* substitutional fluorine impurity (F_O) in an amorphous oxide of In and Zn in the atomic ratio 5:1, 3-fold O site, pre-defect bonds to In of 2.10/2.11/2.15 Å: r2SCAN meta-GGA (remark: a learned potential made the glass; not checked against measurements; one site in one model; may include the glass's own relaxation; the ion has left its site, so it's more like an interstitial near a neutral vacancy; in a larger cell the conduction band may take its electrons) transition level below conduction band (+1/-1) -1.45 eV
* N occupying the oxygen site in amorphous 3:1:1 In-Ga-Zn oxide, former O site (originally 3 × Zn at 1.96/2.06/2.14 Å, 1 × In at 2.08 Å): HSE06 (relaxed in HSE06) (remark: a learned potential made the glass; not checked against measurements, and a related check on crystals missed; one site in one model) transition level below conduction band (+1/0) 0.51 eV, transition level below conduction band (0/-1) 0.14 eV, transition level above valence band (+1/-1) 2.16 eV, transition level above valence band (+1/0) 1.97 eV, transition level above valence band (0/-1) 2.34 eV
* amorphous indium zinc oxide (In:Zn = 1:3 in atomic ratio) with interstitial hydrogen, sample-averaged: HSE06 hybrid DFT (remark: a learned potential made the glass; not checked against measurements; the RPA puts such levels lower in energy) transition level below conduction band (+1/-1, between each charge's most stable site, counting only the hydride at -1) -1.20 eV
* N on O's site in amorphous In-Ga oxide (In:Ga = 3:1), at an O site originally bonded to Ga at 1.81 Å, Ga at 1.99 Å, In at 2.10 Å: HSE06 (relaxed in HSE06) (remark: a learned potential made the glass; not checked against measurements, and a related check on crystals missed; one site in one model) transition level below conduction band (+1/0) 0.00 eV, transition level above valence band (+1/0) 2.39 eV
* self-trapped hole center in a-InGaZnO$_{4}$ (peroxide configuration, q = +2), in a few-Å radius around an O site at the VB edge, original nearest neighbors Zn 1.87 Å, Zn 1.90 Å, In 2.06 Å: HISS (remark: a learned potential made the glass; not checked against measurements, and a related check on crystals missed; one site in one model) transition level below conduction band (+2/0) 2.38 eV, transition level above valence band (+2/0) 1.07 eV
* oxygen vacancy in amorphous In–Ga–Zn–O (In:Ga:Zn = 5:1:3), independent structural model 2 with 168 atoms: HSE06 hybrid DFT (remark: a learned potential made the glass; not checked against measurements; the RPA puts such levels lower in energy) transition level below conduction band (+2/0, between each charge's most stable site) -0.45 eV
* F on O's site in amorphous In-Ga-Zn oxide (In:Ga:Zn = 4:2:3), at an O site originally bonded to Ga at 1.89 Å, Ga at 1.92 Å, In at 2.29 Å, In at 2.30 Å: DD-PBE0 (remark: a learned potential made the glass; not checked against measurements; one site in one model) transition level below conduction band (+1/-1) -0.72 eV
* substitutional nitrogen impurity (N_O) in an amorphous oxide of In and Ga in the atomic ratio 1:2, at the oxygen site bound to gallium at 1.84 and 1.88 Å and to indium at 2.17 Å before defect formation: HSE06 hybrid DFT (remark: a learned potential made the glass; not checked against measurements, and a related check on crystals missed; the RPA puts such levels lower in energy; one site in one model; includes a lasting rearrangement of the glass) transition level below conduction band (+1/-1) 0.85 eV
* amorphous gallium zinc oxide (Ga:Zn = 5:1 in atomic ratio) with interstitial oxygen, at a site where it rests at charge 0 as a peroxide ion, with O bonded to Zn at 2.05 Å, Ga at 2.11 Å, Ga at 2.34 Å, and O bonded to Ga at 1.83 Å: HSE06 (relaxed in HSE06) (remark: a learned potential made the glass; not checked against measurements, and a related check on crystals missed; the RPA puts such levels lower in energy; one site in one model) transition level below conduction band (0/-2) 1.63 eV
* substitutional nitrogen impurity (N_O) in an amorphous oxide of In and Ga in the atomic ratio 2:1, threefold O site in the pristine host, with Ga at 1.83 Å and In at 2.03 and 2.11 Å: HISS (remark: a learned potential made the glass; not checked against measurements, and a related check on crystals missed; a single hole may be bound too weakly; one site in one model) transition level below conduction band (+1/0) 0.95 eV, transition level below conduction band (0/-1) 0.68 eV, transition level above valence band (+1/0) 2.54 eV, transition level above valence band (0/-1) 2.81 eV
* interstitial O$_{2}$ molecule in a-InGaZnO of composition In:Ga:Zn = 1:3:2, void-adjacent site where it sits as triplet O$_{2}$ in charge state 0, neither O bonded to a metal: HSE06 hybrid DFT (remark: a learned potential made the glass; not checked against measurements, and a related check on crystals missed; one site in one model) transition level below conduction band (0/-2) 0.46 eV, transition level below conduction band (0/-1) 0.43 eV, transition level below conduction band (-1/-2) 0.48 eV
* interstitial O$_{2}$ molecule in a-InGaZnO of composition In:Ga:Zn = 1:1:4, averaged over sites lining the voids: DD-PBE0 (remark: a learned potential made the glass; not checked against measurements, and a related check on crystals missed) transition level below conduction band (0/-2) 0.99 eV, transition level below conduction band (0/-1) 1.25 eV, transition level below conduction band (-1/-2) 0.74 eV
* substitutional chlorine impurity (Cl_O) in an amorphous oxide of In and Ga in the atomic ratio 1:5, 3-fold O site, pre-defect bonds to Ga of 1.84/1.84/1.92 Å: r2SCAN meta-GGA (remark: a learned potential made the glass; not checked against measurements; one site in one model; includes a lasting rearrangement of the glass) transition level below conduction band (+1/-1) -0.13 eV
* N on O's site in amorphous In2O3, mean over 9 sites with 4 In around the replaced O: HSE06 hybrid DFT (remark: a learned potential made the glass; not checked against measurements, and a related check on crystals missed; the RPA puts such levels lower in energy) transition level below conduction band (+1/-1) 0.32 eV
* oxygen vacancy in amorphous In–Ga–Zn–O (In:Ga:Zn = 2:1:3), independent structural model 7 with 162 atoms: HSE06 (relaxed in HSE06) (remark: a learned potential made the glass; not checked against measurements; the RPA puts such levels lower in energy) transition level below conduction band (+2/0, between each charge's most stable site) -0.17 eV
* N on O's site in amorphous In-Ga-Zn oxide (In:Ga:Zn = 3:2:1), at an O site originally bonded to Ga at 1.86 Å, Ga at 1.95 Å, In at 2.15 Å: HSE06 hybrid DFT (remark: a learned potential made the glass; not checked against measurements, and a related check on crystals missed; the RPA puts such levels lower in energy; one site in one model) transition level below conduction band (+1/-1) 0.62 eV
* hydrogen interstitial defect in amorphous In-Ga-Zn oxide of metal composition In:Ga:Zn = 3:1:2, averaged over sites: HSE06 (relaxed in HSE06) (remark: a learned potential made the glass; not checked against measurements; the RPA puts such levels lower in energy) transition level below conduction band (+1/-1, counting only the hydride at -1) -1.08 eV
* single N-for-O substitution in amorphous-phase Ga$_{2}$O$_{3}$, averaged over sites: HSE06 (relaxed in HSE06) (remark: a learned potential made the glass; not checked against measurements, and a related check on crystals missed) transition level below conduction band (+1/0) 1.62 eV, transition level below conduction band (0/-1) 1.56 eV, transition level above valence band (+1/-1) 1.99 eV, transition level above valence band (+1/0) 1.96 eV, transition level above valence band (0/-1) 2.02 eV
* an O vacancy in amorphous In-Ga-Zn oxide (In:Ga:Zn = 1:1:2), 162-atom sample no. 5: HISS (remark: a learned potential made the glass; not checked against measurements) transition level below conduction band (+2/0, between each charge's most stable site) 0.49 eV
* substitutional nitrogen impurity (N_O) in an amorphous oxide of In and Ga in the atomic ratio 1:1, threefold O site in the pristine host, with Ga at 1.83 Å and In at 2.09 and 2.10 Å: HSE06 hybrid DFT (remark: a learned potential made the glass; not checked against measurements, and a related check on crystals missed; a single hole may be bound too weakly; one site in one model; includes a lasting rearrangement of the glass) transition level below conduction band (+1/0) 1.91 eV, transition level above valence band (+1/0) 0.59 eV
* F occupying the oxygen site in amorphous 4:1:1 In-Ga-Zn oxide, 3-fold O site, pre-defect bonds to In of 2.08/2.12/2.13 Å: HISS (remark: a learned potential made the glass; not checked against measurements; one site in one model; the ion has left its site, so it's more like an interstitial near a neutral vacancy; includes a lasting rearrangement of the glass) transition level below conduction band (+1/-1) -0.66 eV
* oxygen interstitial defect in amorphous In-Ga-Zn oxide of metal composition In:Ga:Zn = 2:1:1, site geometry at q = 0: peroxide, O(1)–Ga 2.01 Å, O(1)–In 2.18 Å, O(2)–In 2.20, 2.21, 2.60 Å: HSE06 (relaxed in HSE06) (remark: a learned potential made the glass; not checked against measurements, and a related check on crystals missed; the RPA puts such levels lower in energy; one site in one model) transition level below conduction band (0/-2) 0.64 eV
* F occupying the oxygen site in amorphous 1:3:6 In-Ga-Zn oxide, oxygen position formerly bound to two zinc atoms at 1.92 and 1.97 Å, gallium at 2.03 Å and indium at 2.23 Å: r2SCAN meta-GGA (remark: a learned potential made the glass; not checked against measurements; one site in one model; the ion has left its site, so it's more like an interstitial near a neutral vacancy; a lower form of another sort isn't counted) transition level below conduction band (+1/-1) -0.57 eV
* hydrogen interstitial defect in amorphous In-Ga-Zn oxide of metal composition In:Ga:Zn = 2:3:1, independent structural model 6 with 174 atoms: DD-PBE0 (remark: a learned potential made the glass; not checked against measurements) transition level below conduction band (+1/-1, between each charge's most stable site, counting only the hydride at -1) -0.23 eV, transition level below conduction band (+1/-1, between each charge's most stable site) 0.22 eV
* oxygen vacancy in amorphous Ga–Zn–O (Ga:Zn = 2:1), independent structural model 7 with 168 atoms: HSE06 (relaxed in HSE06) (remark: a learned potential made the glass; not checked against measurements; the RPA puts such levels lower in energy; corrected for the glass's own relaxation) transition level below conduction band (+2/0, between each charge's most stable site) 0.03 eV
* oxygen vacancy in amorphous Ga–Zn–O (Ga:Zn = 1:5), independent structural model 7 with 150 atoms: HISS (remark: a learned potential made the glass; not checked against measurements; corrected for the glass's own relaxation) transition level below conduction band (+2/0, between each charge's most stable site) 0.10 eV
* Cl on O's site in amorphous In-Ga-Zn oxide (In:Ga:Zn = 2:2:1), at an O site originally bonded to In at 2.04 Å, In at 2.06 Å, In at 2.07 Å: DD-PBE0 (remark: a learned potential made the glass; not checked against measurements; one site in one model) transition level below conduction band (+1/-1) -0.29 eV
* molecule of O$_{2}$ occupying an interstice in an amorphous oxide of In and Zn in the atomic ratio 1:5, at the edge of a void, where it stays an S = 1 O$_{2}$ molecule at net charge 0, one O with no metal neighbor and the other attached to Zn at 2.27 Å: DD-PBE0 (remark: a learned potential made the glass; not checked against measurements, and a related check on crystals missed; one site in one model) transition level below conduction band (0/-2) 1.26 eV, transition level below conduction band (0/-1) 1.24 eV, transition level below conduction band (-1/-2) 1.28 eV
* Se adatom on free-standing monolayer h-BN: r2SCAN+rVV10 (remark: the conduction band edge is a weakly bound state; such values missed their lab check) transition level below conduction band (0/-1) 2.07 eV
* interstitial O$_{2}$ molecule in a-InGaZnO of composition In:Ga:Zn = 5:1:6, at a site beside a void where it rests at charge 0 as a triplet O2 molecule, with O bonded to Zn at 2.33 Å, and O bonded to In at 2.56 Å: HSE06 hybrid DFT (remark: a learned potential made the glass; not checked against measurements, and a related check on crystals missed; one site in one model; includes a lasting rearrangement of the glass) transition level below conduction band (0/-1) 0.73 eV, transition level below conduction band (-1/-2) 0.27 eV
* interstitial O in amorphous In-Zn oxide (In:Zn = 1:2), at a site where it rests at charge 0 as a peroxide ion, with O bonded to In at 2.18 Å, In at 2.23 Å, In at 2.32 Å, and O bonded to Zn at 2.02 Å, Zn at 2.05 Å, Zn at 2.27 Å: HSE06 (relaxed in HSE06) (remark: a learned potential made the glass; not checked against measurements, and a related check on crystals missed; the RPA puts such levels lower in energy; one site in one model; includes a lasting rearrangement of the glass) transition level below conduction band (0/-2) 0.58 eV
* Cl occupying the oxygen site in amorphous 1:4:1 In-Ga-Zn oxide, 3-fold O site, pre-defect bonds to Ga of 1.83/1.92/2.15 Å: DD-PBE0 (remark: a learned potential made the glass; not checked against measurements; one site in one model; includes a lasting rearrangement of the glass) transition level below conduction band (+1/-1) -0.18 eV